Calculations on a surface Ti atom (bonded to 8 Si, and to Cl of the adsorbate; 0.1 Å above the adsorbate-free surface's top heavy atom; one of 2 alike) beside reacted MoCl5 (split into Cl3Mo (on Si and Ti) and 2 × Cl (on Ti)) on clean (001)-oriented C54 TiSi2 surface (surface concentration Γ = 0.64 nm⁻²) with r2SCAN ΔSCF on r2SCAN+rVV10 geometries (remark: its lab check passed, but had no case like this; the thin slab distorts; the surface is metastable, as it has a lower form; may be in another magnetic state; other products may be lower) yield a Ti 2p3/2 CLS relative to the substrate component of 0.72 eV, an initial-state contribution to the Ti 2p3/2 core-level shift relative to the substrate peak of 1.14 eV and a ΔBE_final(Ti 2p3/2) vs. substrate peak of -0.42 eV.
Calculations on the band of the antisymmetric Si-C stretch of CH3 bonded to Si (mixed with the rock of CH3 bonded to Si; one mode per cell) at the reacting site after the step SiMe3(NMe2) → SiMe3* + NMe2* on adsorbate-free β-Ga2O3(010) surface (1.4 nm² supercell) with GGA-PBEsol (remark: such values missed their lab check in r2SCAN+rVV10; the product may have lower forms) yield a harmonic frequency of 656 1/cm.
With r²SCAN, we obtain for an O atom (bonded to 2 Ga and 1 Zn; 3.08 Å from the defect) at interstitial H (charge -1; as H on metal; nearest metals Ga at 1.5 Å, Zn at 2.0 Å, Ga at 3.0 Å, Ga at 3.3 Å and Ga at 3.3 Å) in amorphous Ga-Zn-O with Ga:Zn = 5:1 (remark: not checked against measurements; a learned potential made the glass; usually not the lowest form at this charge; includes a lasting rearrangement of the glass; without the cell's charged background, about 0.2 eV higher per unit of positive charge; with the core hole its sign may differ) an O 1s BE shift (initial state only) vs. mean O BE of the defect-free film of -0.31 eV and a change in the atom's initial-state O 1s binding energy on introducing the defect of 0.20 eV.
With a mean-field microkinetic model on rev-vdW-DF2 (worse than guessing on published processes), we obtain for the [Cu(iPr-amd)]2-then-H2O thermal ALD process for Cu on Cu(111) (doses: 10 Pa for 2 s then 100 Pa for 10 s, with 5 s purges, iPr-amd: N,N'-diisopropylacetamidinate) (remark: this model missed its lab check; the precursor already loosens a ligand as it lands; the model has no sink for the precursor's carbon, so any that stays limits growth; unlimited, CVD-like growth from an endless supply of gas) a net areal density of Cu atoms added per cycle at 100 °C of 6.0 atoms/nm², a net areal density of Cu atoms added per cycle at 200 °C of 250 atoms/nm² and a net areal density of Cu atoms added per cycle at 300 °C of 4300 atoms/nm².
Calculations on the reactant complex (RC) of the protolysis SnCl2(g) + CH3CH2OH(g) → Sn(CH3CH2O)Cl(g) + HCl(g) (spin singlet) with ωB97X-D3(BJ) yield a length of the Sn–Cl bond that is cleaved in the reaction of 2.41 Å, a Sn-Cl MBO (bond broken on reaction) of 0.86, a length of the H–O bond that is cleaved in the reaction of 0.97 Å, a H-O MBO (bond broken on reaction) of 0.92, a tin–oxygen distance for the bond that the reaction forms of 2.34 Å and a Sn-O MBO (bond formed on reaction) of 0.30.
With harmonic transition-state theory on rev-vdW-DF2, we obtain for the decomposition of the OH adsorbate to H and O adatoms on mixed Co/Si-terminated CoSi2(110) (remark: this method missed its lab check on barriers) a decadic logarithm of the forward rate coefficient in s⁻¹ at 200 °C of 5.5, a decadic logarithm of the forward rate coefficient in s⁻¹ at 300 °C of 6.8, a decadic logarithm of the forward rate coefficient in s⁻¹ at 400 °C of 7.7 and a log10(k_rev/s⁻¹) at 300 °C, per site at unit coverages of 1.7.
Calculations on the MoSi2(112) surface reaction SiHCl3* → SiHCl2* + Cl* (tetragonal structure, Si-terminated slab, 8.1 at./nm² of preadsorbed Cl) (1.24 nm² surface supercell) with optB88-vdW//rev-vdW-DF2 (remark: the same calculation in rev-vdW-DF2 missed its lab check on clean surfaces' barriers; the layer has a lower arrangement that the search missed; the surface itself rearranges; the layer rearranges into a higher form than its reference, and a lower one may exist; may include a further rebuilding of the surface) yield an ETS relative to the gas-phase reactant of 2.23 eV.
With PBEsol on HSE06 geometries, we obtain for F replacing O complexed with a Mg vacancy in magnesium monoxide (MgO) (Fm-3m, #225) (charge +1, spin 1, about Cs symmetry, nucleus: Mg with 6 O at 2.00 to 2.24 Å, 4.8 Å from the atom with the most spin) (remark: HSE06, which gave the structure, may spread the hole too far) a ²⁵Mg quadrupolar coupling constant CQ of 1.81 MHz and a N↑ − N↓ in the atom's Voronoi cell of 0.005 electrons.
Calculations on a metal with a share of the trapped electrons at interstitial H (charge -1; with two electrons trapped on metals) in amorphous In-Ga-Zn oxide (In:Ga:Zn = 1:3:2) with LAK ΔSCF on r2SCAN geometries (remark: not checked against measurements; a learned potential made the glass; without the cell's charged background, about 0.2 eV higher per unit of positive charge; some sites include a lasting rearrangement of the glass; most sites are probably less stable than at charge +1) yield a mean Ga 2p core-level binding-energy shift over 20 Ga sites (relative to the Ga mean in the defect-free film) of -0.47 eV, a Ga 2p XPS binding-energy shift from the element's average in the defect-free film (lowest of 20 sites occupied by Ga) of -0.99 eV, a Ga 2p binding energy minus its mean over Ga atoms in the defect-free film, highest of 20 sites where the atom in question is Ga of 0.05 eV, a mean Zn 2p core-level binding-energy shift over 6 Zn sites (relative to the Zn mean in the defect-free film) of -0.13 eV, a Zn 2p XPS binding-energy shift from the element's average in the defect-free film (lowest of 6 sites occupied by Zn) of -0.50 eV and a Zn 2p binding energy minus its mean over Zn atoms in the defect-free film, highest of 6 sites where the atom in question is Zn of 0.13 eV.
With r2SCAN+rVV10, we obtain for the band of the antisymmetric Ti-O stretch of OH bonded to three Ti (mixed with the antisymmetric Ti-O stretch of O bonded to Mo and three Ti; 5 modes per cell) at the reacting site after the step O-H* + MoO2Cl2 → O-MoO2Cl* + HCl on TiN(111), with a full layer of O in the places of the next N, and H on one O in three (0.9 nm² cell) (remark: an idealized termination; the product may have lower forms) an avg. bond length (stretching bonds) of 2.113 Å and a Cartesian force constant of the bonded pair projected onto the bond axis of 3.5 eV/Å².
Calculations on a free-standing (101) film of 8 cation layers cut from polar orthorhombic (Pca21) Hf0.5Zr0.5O2 (polar axis c, Hf and Zr in alternate planes, with 3 HF taken up on each face per 37 Å² cell) with r2SCAN+rVV10 (remark: not checked against measurements; includes the effect of the field from its faces' net charge; it may have no barrier to the lower form; only metastable) yield a surface excess energy per unit area relative to the parent crystal and gaseous HF at 0 K, averaged over both sides of -0.611 J/m², an energy with respect to the bulk monoclinic (P21/c) phase and isolated HF at 0 K of -136.8 meV per cation and a relative energy (vs. this slab's lowest-energy structure found) of 100 meV per cation.
Calculations on the elementary step CH3CH2OH* → CH3CHOH* + H* on Cl-covered Ir(111) with 7.8 preadsorbed Cl atoms per nm² (1.03 nm² surface supercell) with harmonic transition-state theory on optB88-vdW//rev-vdW-DF2 (remark: the same calculation in rev-vdW-DF2 missed its lab check on clean surfaces' barriers; the search may have missed a lower arrangement of the layer; the barrier may be too low, as DFT didn't follow the whole path) yield a log10(k_rev/s⁻¹) at 300 °C, per site at unit coverages of 12.2 and a common logarithm of the reaction probability per surface collision from the gas phase at 300 °C, layer blocking not included of -6.0.
Calculations on a shorted ZrO2-based FeCAP (Pca21 phase, (001) orientation) with WSi2(001) electrodes terminated by silicon (8 cation planes thick, tetragonal WSi2 strained to fit the film, abrupt single-domain model, polarization counted from cubic fluorite, polarized from bottom to top, with one O moved from the film's outermost layer into the electrode at the top interface, one per 53 Å², neutral cell) with r2SCAN+rVV10 (remark: this method missed its lab check) yield a ΔE for O transfer (film → electrode) of 4.20 eV.
Calculations on Re replacing Al in ordered Sc0.125Al0.875N (Cm, #8) (atomically ordered alloy, substitution at the 2a Wyckoff site, 4 neighbouring N atoms, average site–N distance 1.91 Å) with r2SCAN with HSE06 band edges (remark: spin-orbit coupling matters here, and is left out; less sure for a partly filled d or f shell; an unsure finite-size correction; the host's gap may be too narrow) yield a triple donor level (2+/3+) above Ev of 1.08 eV and a triple donor level (2+/3+) below Ec of 4.27 eV.
Calculations on the gas-phase dissociative ionization e⁻ + GeH3(NHtBu) → GeH2(NHtBu)⁺ + H + 2 e⁻ with CCSD(T)//ωB97X-D3(BJ) (remark: not checked against measurements) yield a thermodynamic threshold energy at 0 K of 9.77 eV.
With r²SCAN, we obtain for an O atom (bonded to 1 In, 1 Ga and 2 Zn; 2.72 Å from the defect) at an O vacancy (charge 0; the missing O was bonded to 2 In, 1 Ga and 1 Zn; nearest metals In at 2.3 Å, In at 2.4 Å, Zn at 2.5 Å, Ga at 3.0 Å and Zn at 3.2 Å) in amorphous In-Ga-Zn oxide (In:Ga:Zn = 2:1:3) (remark: such values missed their lab check; a learned potential made the glass; the sign means little, as η is near 1) a ¹⁷O NMR quadrupolar coupling parameter C_Q of -2.49 MHz and an EFG asymmetry parameter η of 0.93.
Calculations on Zn replacing C in 4H-carborundum (4H, C(h) site, neutral charge state, 2 unpaired electrons) with HSE06 (partly with r2SCAN force constants) + T-matrix (remark: not checked against measurements; leaves out scattering by the defect's spin or reorientation; from a small supercell, whose images affect the defect strongly) yield a lowest resonant phonon-scattering frequency, sharp or broad, from the scattering phase shifts of 3.8 THz.
With RPBE on r2SCAN geometries, we obtain for Ir diffusion by exchange with a vacancy in tungsten monocarbide (WC) (P-6m2, #187) (on the C sublattice, in a pair with one C vacancy) (remark: the same calculation in r2SCAN missed its lab check) an extrinsic diffusion activation energy (fixed vacancy concentration) of 2.48 eV.
Calculations on In replacing Hf complexed with In replacing Hf in monoclinic hafnium(IV) oxide (P21/c, #14) (charge -1, spin 1/2, about C1 symmetry, nucleus: Hf with 7 O at 2.04 to 2.22 Å, 2.12 Å from the atom with the most spin) with DD-PBE0 on HSE06 geometries (remark: this charge is never the stable one) yield a N↑ − N↓ in the atom's Voronoi cell of -0.013 electrons.
With PBEsol ΔSCF on r2SCAN+rVV10 geometries, we obtain for a C atom (in a molecule with no bond to the surface; bonded to 2 H, N and C; one of 3 alike) of intact adsorbed NEt3 on Si(100)(2×1) with 0.5 ML OH and 0.5 ML H paired on each dimer, with OH confined to one side of the row (surface concentration Γ = 0.85 nm⁻²) (remark: not checked against measurements; the surface is metastable, as it has a lower form) a core-level C 1s binding-energy shift (relative to C bonded to 2 H, N and C in gaseous NEt3) of -0.60 eV.
Calculations on an O atom (neighbours Ga at 1.87 Å (which has 4 O), Ga at 1.88 Å (4 O), Ga at 1.91 Å (4 O)) in amorphous Ga-Zn-O with Ga:Zn = 1:2 (melt-quench model no. 3, without defects, 1 eV smearing, energy calibration from the experimental ZnO peak position) with r2SCAN with half a core hole (remark: such values missed their lab check; a learned potential made the glass) yield an O K-edge XANES onset energy at σ = 0.25 Mb of 533.28 eV, a center of gravity of the O K-edge absorption from 528 to 548 eV of 539.04 eV, an energy of the 1st of 2 peaks in the oxygen K-edge X-ray absorption spectrum of 537.2 eV and an energy of the 2nd of 2 peaks in the O K-edge XANES of 545.9 eV.
Calculations on Ga/La co-doped rocksalt AlN with 12.5% Ga and 12.5% La on the cation sites (no applied stress, one SQS realization with cell contents Al36Ga6La6N48) with r2SCAN+rVV10 (remark: this method missed its lab check) yield a relative energy with respect to the wurtzite phase of 494.2 meV per formula unit.
Calculations on the reaction of [Bi(CH3N5)(OH)(H2O)4]²⁺ with CH2N5⁻ in water to give [Bi(CH3N5)2(OH)2(H2O)2]⁺ and H2O (ligand, in any protonation state: 5-aminotetrazolate) with ωB97M-V/SMD//B3LYP-D4 with 12 explicit outer waters (remark: this method missed its lab check; the method's mean absolute error on like measurements is 2.5 log units) yield a log10 of the stability constant at 25 °C of 2.0 and a ΔG° of reaction at 25 °C of -11.7 kJ/mol.
With r2SCAN+rVV10, we obtain for the reaction SiH3(NiPr2) → SiH3* + NiPr2* (dissociative adsorption) on clean monoclinic ZrO2 (-111) surface (1.33 nm² surface cell) a TS bond length of the new Si-O bond of 1.65 Å, a TS bond length of the new N-Zr bond of 2.25 Å and a TS bond length of the scissile Si-N bond of 2.65 Å.